Q: What does r2SCAN + one-dimensional multiphonon theory with HSE06 coupling give for rhodium substituting for aluminum (RhAl) in α-Al2O3 (μ_tot(q = +1) = 1 μB, μ_tot(q = 0) = 0 μB) (remark: from an extrapolated curve; depends on where the coupling is taken; such values missed their lab check badly, and real capture can be far faster)?
A: The direct nonradiative multiphonon hole capture cross section at T = 300 K, initial charge state 0 is 1.5e-16 cm².

Task: estimate the HSE06 + one-dimensional multiphonon theory result for arsenic substituting for oxygen (AsO) in baddeleyite-type HfO2 (4-coordinate O site, mean O–Hf bond length 2.20 Å, spin-only moments 0 μB (charge +5) and 1 μB (charge +4), charge +5 in a higher-lying local minimum) (remark: it has rearranged away from the named sites; one charge is never the lowest (negative U); an unsure charge correction; the host also self-traps holes; the repulsion is overstated; such values missed their lab check badly, and real capture can be far faster).
Answer: direct nonradiative multiphonon hole capture cross section at T = 300 K, initial charge state +4 1.4e-23 cm², direct nonradiative multiphonon hole capture cross section at T = 450 K, initial charge state +4 2.4e-22 cm², hole trapping coefficient at 300 K via direct multiphonon emission, trap charge state +4 prior to capture 9.5e-17 cm³/s and apparent activation energy E_σ for hole capture at charge +4, from the cross-section near 300 K 0.20 eV

Task: estimate the r2SCAN + one-dimensional multiphonon theory with HSE06 coupling result for scandium substituting for silicon (ScSi) in α-quartz SiO2 (μ_tot(q = +1) = 2 μB, μ_tot(q = 0) = 1 μB, q = +1 in a metastable atomic configuration) (remark: the same atoms are lower as another defect; one charge would lose its carrier to a band; such values missed their lab check badly, and real capture can be far faster).
Answer: direct nonradiative multiphonon hole capture cross section at T = 300 K, initial charge state 0 2.6e-18 cm²

Task: estimate the r2SCAN + one-dimensional multiphonon theory with HSE06 coupling result for Re on Si's site in 4H-SiC (P63mc) (on the quasi-cubic site of Si, net spin 2 μB at charge +1 and 1 μB at charge 0) (remark: other routes probably dominate; such values missed their lab check badly, and real capture can be far faster).
Answer: direct nonradiative multiphonon hole capture cross section at T = 300 K, initial charge state 0 1.3e-24 cm²